Computed values

solid Ga2(C11H19N2)(OMe)(Me)4 (C11H19N2 has SMILES CC(C)(C)c1cc(C(C)(C)C)[n-]n1) (molecular crystal, space group P21/c, 4 formula units per primitive cell) was studied in rev-vdW-DF2, where its mass density equals 1.426 g/cm³ and its lattice parameter (unique axis) equals 9.054 Å.